First-principles data

| compound | system | functional | remark | result |
|---|---|---|---|---|
| GaSb (F-43m) with Be replacing 1.56% of the Ga atoms (2.7×10²⁰ cm⁻³) | periodic array of neutral dopants, at the undoped r2SCAN+rVV10 lattice, no spin-orbit coupling | TASK on r2SCAN geometries | not checked against measurements | band velocity renormalization v/v_undoped at the Fermi surface (corrected for Brillouin-zone folding) 0.99; unfolded spectral weight at the Fermi level 99 %; fraction of the band's weight on beryllium at the Fermi surface 0.3 %; Fermi-surface band character from the original atom on the dopant site, before substitution 0.3 % |
| 2H-MoSe₂:Sb (P63/mmc, [Sb] = 6.7×10²⁰ cm⁻³, 2.08% of Se sites) | bulk layered crystal, periodic array of neutral dopants, at the undoped r2SCAN+rVV10 lattice, no spin-orbit coupling | LAK on r2SCAN+rVV10 geometries | not checked against measurements | band velocity renormalization v/v_undoped at the Fermi surface (corrected for Brillouin-zone folding) 0.90; unfolded spectral weight at the Fermi level 71 %; fraction of the band's weight on antimony at the Fermi surface 7.2 %; Fermi-surface band character from the original atom on the dopant site, before substitution 0.5 % |
| β-Ga₂O₃ (space group C2/m) doped with 1.6×10²¹ cm⁻³ Bi (4.17% substitution on the Ga sublattice) | periodic array of neutral dopants, site beside 6 O, at the undoped r2SCAN lattice, site symmetry m, no spin-orbit coupling | r2SCAN meta-GGA | not checked against measurements | v_doped/v_undoped (conduction band velocity, supercell folding corrected, at the filling level for one electron per dopant) 0.96; Bloch character of the unfolded conduction band at the filling level for one electron per dopant atom 86 %; Bi-derived fraction of the conduction band (CB) at the nominal Fermi level for one electron per impurity 2.2 %; CB weight on replaced host atom (undoped, at EF for n = N_dopant) 2.0 % |
| ZnTe (F-43m) with Li on 6.25% of the Zn sites (1.1×10²¹ cm⁻³) | periodic array of neutral dopants, at the undoped r2SCAN+rVV10 lattice, no spin-orbit coupling | HSE06 on r2SCAN geometries | not checked against measurements | band velocity renormalization v/v_undoped at the Fermi surface (corrected for Brillouin-zone folding) 0.96; unfolded spectral weight at the Fermi level 94 %; fraction of the band's weight on lithium at the Fermi surface 0.8 %; Fermi-surface band character from the original atom on the dopant site, before substitution 0.9 % |
| InSb (F-43m) with Bi replacing 6.25% of the Sb atoms (9.0×10²⁰ cm⁻³) | periodic array of neutral dopants, at the undoped r2SCAN+rVV10 lattice, no spin-orbit coupling | LAK on r2SCAN geometries | not checked against measurements | v_doped/v_undoped (conduction band velocity, supercell folding corrected, at the filling level for one electron per dopant) 1.01; Bloch character of the unfolded conduction band at the filling level for one electron per dopant atom 98 %; Bi-derived fraction of the conduction band (CB) at the nominal Fermi level for one electron per impurity 3.3 %; CB weight on replaced host atom (undoped, at EF for n = N_dopant) 3.1 % |
| In₂O₃ in the Ia-3 structure with 2.08% substitution of O by Br (9.5×10²⁰ cm⁻³) | periodic array of neutral dopants, at the undoped r2SCAN lattice, no spin-orbit coupling | TASK on r2SCAN geometries | not checked against measurements | band velocity renormalization v/v_undoped at the Fermi surface (corrected for Brillouin-zone folding) 1; unfolded spectral weight at the Fermi level 97 %; fraction of the band's weight on bromine at the Fermi surface 1.1 %; Fermi-surface band character from the original atom on the dopant site, before substitution 0.9 % |
| InP (F-43m) with Y replacing 1.56% of the In atoms (3.1×10²⁰ cm⁻³) | periodic array of neutral dopants, at the undoped r2SCAN+rVV10 lattice, no spin-orbit coupling | TASK on r2SCAN geometries | not checked against measurements | v_doped/v_undoped (conduction band velocity, supercell folding corrected, at the filling level for one electron per dopant) 0.99; Bloch character of the unfolded conduction band at the filling level for one electron per dopant atom 95 %; Y-derived fraction of the conduction band (CB) at the nominal Fermi level for one electron per impurity 0.6 %; CB weight on replaced host atom (undoped, at EF for n = N_dopant) 0.8 % |
| GaAs (F-43m) with Y replacing 3.12% of the Ga atoms (6.9×10²⁰ cm⁻³) | periodic array of neutral dopants, at the undoped r2SCAN lattice, no spin-orbit coupling | LAK on r2SCAN geometries | not checked against measurements | v_doped/v_undoped (conduction band velocity, supercell folding corrected, at the filling level for one electron per dopant) 0.95; Bloch character of the unfolded conduction band at the filling level for one electron per dopant atom 89 %; Y-derived fraction of the conduction band (CB) at the nominal Fermi level for one electron per impurity 2.0 %; CB weight on replaced host atom (undoped, at EF for n = N_dopant) 1.9 % |
| Re-doped InGaZnO₄ (R3m, 11.1% of Zn sites substituted, 1.4×10²¹ cm⁻³) | crystal with Ga and Zn in separate layers, periodic array of neutral dopants, at the undoped r2SCAN lattice, site symmetry 1, no spin-orbit coupling | LAK on r2SCAN geometries | not checked against measurements; another form is close in energy, and other methods may prefer it | band velocity renormalization v/v_undoped at the Fermi surface (corrected for Brillouin-zone folding) 0.95; unfolded spectral weight at the Fermi level 93 %; fraction of the band's weight on rhenium at the Fermi surface 4.0 %; Fermi-surface band character from the original atom on the dopant site, before substitution 0.9 % |
| InSb (F-43m) with Te replacing 3.12% of the Sb atoms (4.5×10²⁰ cm⁻³) | periodic array of neutral dopants, at the undoped r2SCAN+rVV10 lattice, no spin-orbit coupling | HSE06 on r2SCAN geometries | not checked against measurements | band velocity renormalization v/v_undoped at the Fermi surface (corrected for Brillouin-zone folding) 0.98; unfolded spectral weight at the Fermi level 97 %; fraction of the band's weight on tellurium at the Fermi surface 2.6 %; Fermi-surface band character from the original atom on the dopant site, before substitution 1.5 % |
| α-Ga2O3 (R-3c) with W on 1.56% of the Ga sites (6.5×10²⁰ cm⁻³) | periodic array of neutral dopants, at the undoped r2SCAN lattice, no spin-orbit coupling | LAK on r2SCAN geometries | not checked against measurements | v_doped/v_undoped (conduction band velocity, supercell folding corrected, at the filling level for one electron per dopant) 0.99; Bloch character of the unfolded conduction band at the filling level for one electron per dopant atom 99 %; W-derived fraction of the conduction band (CB) at the nominal Fermi level for one electron per impurity 0.3 %; CB weight on replaced host atom (undoped, at EF for n = N_dopant) 0.9 % |
| F-43m phase of GaAs with Ca-for-Ga substitution at 6.25% of the Ga positions (doping level 1.4×10²¹ cm⁻³) | periodic array of neutral dopants, at the undoped r2SCAN lattice, no spin-orbit coupling | LAK on r2SCAN geometries | not checked against measurements; the mass is rough, as the band is strongly mixed | band velocity renormalization v/v_undoped at the Fermi surface (corrected for Brillouin-zone folding) 0.62 |